| crystal | symmetry | theory | result |
|---|---|---|---|
| TiPtRhZn | I-4m2 | MACE-MPA-0 (machine-learned potential) | elastic constant C44 90.19 GPa; Poisson's ratio (Hill) 0.324; vL (polycrystal) 5.065 km s⁻¹; transverse sound velocity vt of the polycrystalline aggregate 2.583 km s⁻¹; Debye characteristic temperature from elastic data 352.2 K |
| ordered Hg0.25Zn0.75S0.75Se0.25 | R3m | PET-OMat-S+D3(BJ) (machine-learned potential) | elastic constant C44 21.60 GPa; Poisson's ratio (Hill) 0.331; vL (polycrystal) 4.295 km s⁻¹; transverse sound velocity vt of the polycrystalline aggregate 2.161 km s⁻¹; Debye characteristic temperature from elastic data 258.6 K |
| Mg6IrPd2 | P-3m1 | PET-OMAD-S (machine-learned potential) | elastic constant C44 18.62 GPa; Poisson's ratio (Hill) 0.333; vL (polycrystal) 4.215 km s⁻¹; transverse sound velocity vt of the polycrystalline aggregate 2.109 km s⁻¹; Debye characteristic temperature from elastic data 273.7 K |
| Ta2W3Mo2 | R-3m | EAM (force field) | elastic constant C44 112.5 GPa; Poisson's ratio (Hill) 0.303; vL (polycrystal) 5.070 km s⁻¹; transverse sound velocity vt of the polycrystalline aggregate 2.697 km s⁻¹; Debye characteristic temperature from elastic data 353.5 K |
| TiPtAu | I4mm | MACE-MPA-0 (machine-learned potential) | elastic constant C44 76.37 GPa; Poisson's ratio (Hill) 0.344 |
| Ti2WC2Si | P-6m2 | PET-MAD-S 1.6 (machine-learned potential) | elastic constant C44 157.6 GPa; Poisson's ratio (Hill) 0.269; vL (polycrystal) 6.712 km s⁻¹; transverse sound velocity vt of the polycrystalline aggregate 3.771 km s⁻¹; Debye characteristic temperature from elastic data 547.1 K |
| Sr3PCl3 | Pm-3m | r²SCAN | elastic constant C44 17.16 GPa; Poisson's ratio (Hill) 0.232; vL (polycrystal) 4.777 km s⁻¹; transverse sound velocity vt of the polycrystalline aggregate 2.822 km s⁻¹; Debye characteristic temperature from elastic data 295.4 K |
| Sc3GaAl2N6 | P3m1 | MACE-MPA-0 (machine-learned potential) | elastic constant C44 53.47 GPa; Poisson's ratio (Hill) 0.333; vL (polycrystal) 7.997 km s⁻¹; transverse sound velocity vt of the polycrystalline aggregate 4.002 km s⁻¹; Debye characteristic temperature from elastic data 573.1 K |
| CoNi5 | P-62m | SevenNet-0 (machine-learned potential) | elastic constant C44 69.13 GPa; Poisson's ratio (Hill) 0.333; vL (polycrystal) 6.089 km s⁻¹; transverse sound velocity vt of the polycrystalline aggregate 3.049 km s⁻¹; Debye characteristic temperature from elastic data 459.3 K |
| LaCuZnGa2 | I-4m2 | MACE-MPA-0 (machine-learned potential) | elastic constant C44 41.76 GPa; Poisson's ratio (Hill) 0.275; vL (polycrystal) 4.138 km s⁻¹; transverse sound velocity vt of the polycrystalline aggregate 2.304 km s⁻¹; Debye characteristic temperature from elastic data 284.2 K |
| Sr2NBr | R-3m | PBEsol | elastic constant C44 28.42 GPa; Poisson's ratio (Hill) 0.251; vL (polycrystal) 4.399 km s⁻¹; transverse sound velocity vt of the polycrystalline aggregate 2.536 km s⁻¹; Debye characteristic temperature from elastic data 291.1 K |
| MgYCu2 | P6_3/mmc | PET-OMat-S (machine-learned potential) | elastic constant C44 25.29 GPa; Poisson's ratio (Hill) 0.344; vL (polycrystal) 4.287 km s⁻¹; transverse sound velocity vt of the polycrystalline aggregate 2.093 km s⁻¹; Debye characteristic temperature from elastic data 263.9 K |
| TiSi4TaC6 | P3m1 | PET-OMAD-S (machine-learned potential) | elastic constant C44 57.20 GPa; Poisson's ratio (Hill) 0.288; vL (polycrystal) 8.061 km s⁻¹; transverse sound velocity vt of the polycrystalline aggregate 4.397 km s⁻¹; Debye characteristic temperature from elastic data 648.5 K |
| Ti6GaAs2 | P-62m | PET-OMat-S (machine-learned potential) | elastic constant C44 75.52 GPa; Poisson's ratio (Hill) 0.285; vL (polycrystal) 6.189 km s⁻¹; transverse sound velocity vt of the polycrystalline aggregate 3.396 km s⁻¹; Debye characteristic temperature from elastic data 444.0 K |
| NaBVO4 | I-4 | HISS | elastic constant C44 31.68 GPa; maximum site-projected spin moment 0.806 μB; Poisson's ratio (Hill) 0.297; vL (polycrystal) 6.653 km s⁻¹; transverse sound velocity vt of the polycrystalline aggregate 3.575 km s⁻¹; Debye characteristic temperature from elastic data 518.3 K |
| MgLaNO | P4/mmm | PBEsol | elastic constant C44 83.38 GPa; Poisson's ratio (Hill) 0.263; vL (polycrystal) 6.445 km s⁻¹; transverse sound velocity vt of the polycrystalline aggregate 3.657 km s⁻¹; Debye characteristic temperature from elastic data 490.1 K |
| PtZnSi | F-43m | PBEsol | elastic constant C44 16.86 GPa; intraband plasma frequency ωp (isotropic average) 8.203 eV; (ρλ)_avg over directions 7.765 10⁻¹⁶ Ω m²; Poisson's ratio (Hill) 0.458; vL (polycrystal) 4.152 km s⁻¹; transverse sound velocity vt of the polycrystalline aggregate 1.160 km s⁻¹ |
| LaAuGa2 | R-3m | PET-OMAD-S (machine-learned potential) | elastic constant C44 39.47 GPa; Poisson's ratio (Hill) 0.337; vL (polycrystal) 3.510 km s⁻¹; transverse sound velocity vt of the polycrystalline aggregate 1.740 km s⁻¹; Debye characteristic temperature from elastic data 209.8 K |
| ZrAuAg2 | I-4m2 | PET-OMAD-S (machine-learned potential) | elastic constant C44 71.45 GPa; Poisson's ratio (Hill) 0.386; vL (polycrystal) 3.811 km s⁻¹; transverse sound velocity vt of the polycrystalline aggregate 1.640 km s⁻¹; Debye characteristic temperature from elastic data 211.4 K |
| Hf3LiAl2 | P4/mmm | PET-MAD-S 1.6 (machine-learned potential) | elastic constant C44 66.65 GPa; Poisson's ratio (Hill) 0.307; vL (polycrystal) 4.315 km s⁻¹; transverse sound velocity vt of the polycrystalline aggregate 2.278 km s⁻¹; Debye characteristic temperature from elastic data 285.4 K |
| Al5P4As | R3m | PET-OMat-S (machine-learned potential) | elastic constant C44 40.23 GPa; Poisson's ratio (Hill) 0.259; Vickers hardness (empirical model) 6.859 GPa; vL (polycrystal) 7.340 km s⁻¹; transverse sound velocity vt of the polycrystalline aggregate 4.187 km s⁻¹; Debye characteristic temperature from elastic data 499.1 K |
| Hf3Pt3Ge2C | I-4m2 | PBEsol | elastic constant C44 28.70 GPa; Poisson's ratio (Hill) 0.412; vL (polycrystal) 3.982 km s⁻¹; transverse sound velocity vt of the polycrystalline aggregate 1.542 km s⁻¹; Debye characteristic temperature from elastic data 198.3 K |
| BaLaIr2Ge2 | P4mm | PET-OMAD-S (machine-learned potential) | elastic constant C44 28.56 GPa; Poisson's ratio (Hill) 0.243; vL (polycrystal) 3.542 km s⁻¹; transverse sound velocity vt of the polycrystalline aggregate 2.063 km s⁻¹; Debye characteristic temperature from elastic data 235.1 K |
| MgCd3SeTe3 | P3m1 | PET-OMAD-S+D3(BJ) (machine-learned potential) | elastic constant C44 9.55 GPa; Poisson's ratio (Hill) 0.384; vL (polycrystal) 3.322 km s⁻¹; transverse sound velocity vt of the polycrystalline aggregate 1.442 km s⁻¹; Debye characteristic temperature from elastic data 153.9 K |
| LuPt3B | P4mm | PET-OMAD-S (machine-learned potential) | elastic constant C44 38.56 GPa; Poisson's ratio (Hill) 0.377; vL (polycrystal) 3.919 km s⁻¹; transverse sound velocity vt of the polycrystalline aggregate 1.742 km s⁻¹; Debye characteristic temperature from elastic data 235.9 K |
| HfPtO4 | I4_1md | SevenNet-l3i5 (machine-learned potential) | elastic constant C44 71.73 GPa; Poisson's ratio (Hill) 0.358; vL (polycrystal) 5.577 km s⁻¹; transverse sound velocity vt of the polycrystalline aggregate 2.626 km s⁻¹; Debye characteristic temperature from elastic data 382.8 K |
| Sr3PtO4 | I4/mmm | MACE-MPA-0 (machine-learned potential) | elastic constant C44 3.29 GPa; Poisson's ratio (Hill) 0.366 |
| LaY2In | P4/mmm | MACE-MPA-0 (machine-learned potential) | elastic constant C44 36.05 GPa; Poisson's ratio (Hill) 0.280; vL (polycrystal) 3.671 km s⁻¹; transverse sound velocity vt of the polycrystalline aggregate 2.031 km s⁻¹; Debye characteristic temperature from elastic data 215.0 K |
| AgGa2AsTe2 | I-4m2 | PBEsol | elastic constant C44 26.08 GPa; Poisson's ratio (Hill) 0.327; vL (polycrystal) 3.758 km s⁻¹; transverse sound velocity vt of the polycrystalline aggregate 1.907 km s⁻¹; Debye characteristic temperature from elastic data 211.2 K |
| Hf2TiSb | P4/mmm | PET-OMat-S (machine-learned potential) | elastic constant C44 57.56 GPa; Poisson's ratio (Hill) 0.307; vL (polycrystal) 4.104 km s⁻¹; transverse sound velocity vt of the polycrystalline aggregate 2.166 km s⁻¹; Debye characteristic temperature from elastic data 262.4 K |
| Ti3MoGa2 | P4/mmm | PET-MAD-S 1.6 (machine-learned potential) | elastic constant C44 44.32 GPa; Poisson's ratio (Hill) 0.361; vL (polycrystal) 5.065 km s⁻¹; transverse sound velocity vt of the polycrystalline aggregate 2.361 km s⁻¹; Debye characteristic temperature from elastic data 315.6 K |
| W4NiGaC2 | P-6m2 | MACE-MPA-0 (machine-learned potential) | elastic constant C44 109.3 GPa; Poisson's ratio (Hill) 0.353; vL (polycrystal) 5.037 km s⁻¹; transverse sound velocity vt of the polycrystalline aggregate 2.399 km s⁻¹; Debye characteristic temperature from elastic data 345.0 K |